DFT results

NaICl2 (space group P6_3/mmc) / PET-OMAD-S+D3(BJ) (machine-learned potential) / C11: 18.13 GPa / C12: 11.08 GPa / C13: 18.63 GPa / C33: 67.70 GPa / C44: -2.03 GPa
LaPtIrP2 (space group I-4m2) / PET-OMAD-S (machine-learned potential) (remark: doubtful: it relaxed to a cell whose proportions differ from the given one's by over 8%) / C11: 125.3 GPa / C12: 198.2 GPa / C13: 124.9 GPa / C33: 217.1 GPa / C44: 51.51 GPa
Mg2Pd3Ga (space group P-3m1) / PET-OMat-S (machine-learned potential) / C11: 167.7 GPa / C12: 92.55 GPa / C13: 69.25 GPa / C33: 188.1 GPa / C44: 17.54 GPa
calcium tin nitride (CaSnN2) (space group I-42d) / SOGGA (remark: doubtful: the cell is unstable against strain in DFT) / C11: 249.8 GPa / C12: 69.61 GPa / C13: 78.46 GPa / C33: 71.43 GPa / C44: 55.82 GPa
BaScIn2 (space group P4/mmm) / PET-OMAD-S (machine-learned potential) / C11: 42.53 GPa / C12: 42.43 GPa / C13: 34.66 GPa / C33: 67.92 GPa / C44: 33.87 GPa
TiNiCuAl (space group F-43m) / EAM (force field) / C11: 91.73 GPa / C12: 95.44 GPa / C44: 64.04 GPa
Ti3CuRh2 (space group P4/mmm) / PET-OMat-S (machine-learned potential) (remark: doubtful: the cell is unstable against strain in DFT) / C11: 122.4 GPa / C12: 200.4 GPa / C13: 155.0 GPa / C33: 164.7 GPa / C44: 56.05 GPa
Li-Ir-Cu compound Li4IrCu (space group I422) / PET-OMat-S (machine-learned potential) / C11: 39.95 GPa / C12: 41.21 GPa / C13: 27.77 GPa / C33: 150.8 GPa / C44: 18.39 GPa
CaLaS2F (space group P4/nmm) / PET-MAD-S 1.6 (machine-learned potential) (remark: doubtful: the cell is unstable against strain in DFT) / C11: 112.7 GPa / C12: 37.55 GPa / C13: 37.75 GPa / C33: 90.97 GPa / C44: -0.54 GPa
V-Sn compound VSn3 (space group I4/mmm) / SevenNet-0 (machine-learned potential) (remark: doubtful: the cell is unstable against strain in DFT) / C11: 46.07 GPa / C12: 68.99 GPa / C13: 47.79 GPa / C33: 61.37 GPa / C44: 6.21 GPa
hafnium tungsten aluminum nitride (HfW2AlN4) (space group P3m1) / GGA-PBEsol (remark: doubtful: the cell is unstable against strain in DFT) / C11: 312.9 GPa / C12: 178.7 GPa / C13: 181.4 GPa / C33: 548.6 GPa / C44: -46.61 GPa
Mg-Pt-Ag compound MgPt3Ag2 (space group P-3m1) / PET-OMat-S (machine-learned potential) / C11: 225.4 GPa / C12: 121.3 GPa / C13: 86.40 GPa / C33: 263.9 GPa / C44: 19.81 GPa
TiTaSb (space group I4/mmm) / SevenNet-0 (machine-learned potential) / C11: 89.82 GPa / C12: 89.63 GPa / C13: 98.77 GPa / C33: 224.4 GPa / C44: -4.70 GPa
Ag2AuTlTiSe4 (space group P-42m) / MACE-MPA-0 (machine-learned potential) / C11: 40.39 GPa / C12: 27.18 GPa / C13: 27.46 GPa / C33: 41.07 GPa / C44: -10.07 GPa
copper tin antimonide (Cu4SnSb) (space group P4/mmm) / GGA-PBEsol (remark: doubtful: the cell is unstable against strain in DFT) / C11: 97.84 GPa / C12: 123.4 GPa / C13: 76.37 GPa / C33: 264.2 GPa / C44: 29.37 GPa
Mg-Ta-Ir compound MgTaIr2 (space group Fm-3m) / GGA-PBEsol (remark: doubtful: the cell is unstable against strain in DFT) / C11: 112.6 GPa / C12: 297.6 GPa / C44: 117.9 GPa
cesium zinc antimonide (CsZnSb) (space group F-43m) / PET-OMat-S (machine-learned potential) (remark: doubtful: the cell is unstable against strain in DFT) / C11: 47.68 GPa / C12: 2.71 GPa / C44: -37.05 GPa
Pd-Au-Cu compound Pd2AuCu3 (space group P4/mmm) / EAM (force field) / C11: 121.8 GPa / C12: 145.0 GPa / C13: 130.2 GPa / C33: 165.2 GPa / C44: 69.06 GPa
zirconium tantalum tungsten germanide (ZrTaW2Ge2) (space group P4mm) / PET-OMat-S (machine-learned potential) (remark: doubtful: the cell is unstable against strain in DFT) / C11: 213.4 GPa / C12: 238.2 GPa / C13: 112.3 GPa / C33: 348.3 GPa / C44: 62.97 GPa
lead mercury tin sulfide (Pb3HgSnS5) (space group R3m) / GGA-PBEsol (remark: doubtful: the cell is unstable against strain in DFT) / C11: 59.61 GPa / C12: 83.71 GPa / C13: 50.59 GPa / C33: 87.32 GPa / C44: -26.80 GPa
lithium niobium sulfide (LiNbS3) (space group R3c) / MACE-MPA-0 (machine-learned potential) (remark: doubtful: the cell is unstable against strain in DFT) / C11: 52.14 GPa / C12: 35.97 GPa / C13: 23.76 GPa / C33: 80.62 GPa / C44: -15.25 GPa
Ca-Ni-Pb compound CaNiPb (space group P4/nmm) / PET-OMat-S (machine-learned potential) / C11: 88.34 GPa / C12: 18.01 GPa / C13: 30.97 GPa / C33: 77.06 GPa / C44: -6.55 GPa
CsNbO3 (space group R3m) / GGA-PBEsol (remark: doubtful: the cell is unstable against strain in DFT) / C11: 156.3 GPa / C12: 47.22 GPa / C13: 15.78 GPa / C33: 164.3 GPa / C44: 9.54 GPa
Rh-Pt-Ni-Al compound Rh2PtNiAl4 (space group R-3m) / GGA-PBEsol (remark: doubtful: the cell is unstable against strain in DFT) / C11: 307.9 GPa / C12: 162.3 GPa / C13: 126.2 GPa / C33: 345.2 GPa / C44: 14.21 GPa
CsKPH (space group P3m1) / BEEF-vdW / C11: 20.59 GPa / C12: 10.48 GPa / C13: 3.49 GPa / C33: 8.67 GPa / C44: 2.14 GPa
LiZn2GaCd (space group I-4m2) / PET-MAD-S 1.6 (machine-learned potential) (remark: doubtful: the cell is unstable against strain in DFT) / C11: 32.73 GPa / C12: 66.77 GPa / C13: 42.57 GPa / C33: 100.2 GPa / C44: 14.22 GPa
MoSi5Ge6 (space group P3m1) / MACE-MPA-0 (machine-learned potential) / C11: 117.3 GPa / C12: 50.06 GPa / C13: 46.60 GPa / C33: 133.4 GPa / C44: -54.73 GPa
tetragonal yttrium orthoniobate / GGA-PBEsol (remark: doubtful: the cell is unstable against strain in DFT) / C11: 255.4 GPa / C12: 130.6 GPa / C13: 68.18 GPa / C33: 214.7 GPa / C44: 34.34 GPa
In-Zn compound InZn2 (space group R-3m) / HSE12s (remark: doubtful: the cell is unstable against strain in DFT) / C11: 35.25 GPa / C12: 56.29 GPa / C13: 37.57 GPa / C33: 72.04 GPa / C44: 18.38 GPa
Ti-Rh compound Ti3Rh (space group Pm-3m) / PET-OMat-S (machine-learned potential) (remark: doubtful: the cell is unstable against strain in DFT) / C11: 129.5 GPa / C12: 161.4 GPa / C44: -30.02 GPa
Ca2AlN4 (space group I4/mmm) / SevenNet-0 (machine-learned potential) / C11: 134.4 GPa / C12: 52.25 GPa / C13: 83.13 GPa / C33: 189.2 GPa / C44: -125.0 GPa
Cs2LaAgI6 (space group P-3m1) / PET-MAD-S 1.6 (machine-learned potential) / C11: 20.05 GPa / C12: 7.59 GPa / C13: 4.65 GPa / C33: 23.13 GPa / C44: 0.28 GPa